We ran r2SCAN meta-GGA on an O atom (bonded to 2 In, 1 Ga and 1 Zn; 3.06 Å from the defect) at interstitial H (charge -1; as a hydroxyl; nearest metals Ga at 2.4 Å, Ga at 2.6 Å, Zn at 2.9 Å, In at 2.9 Å and Zn at 3.0 Å) in amorphous form of InGaZnO4 (remark: not checked against measurements; a learned potential made the glass; it may ionize in a larger cell; metals trap two of the electrons, and in HSE06 such forms are almost never as stable as charge +1; includes a lasting rearrangement of the glass; without the cell's charged background, about 0.2 eV higher per unit of positive charge; with the core hole its sign may differ) and found that its O 1s binding energy shift without final-state effects, relative to the O average in the defect-free film is -0.26 eV and its O 1s binding energy shift in the initial-state approximation, relative to the same atom without the defect is 0.04 eV.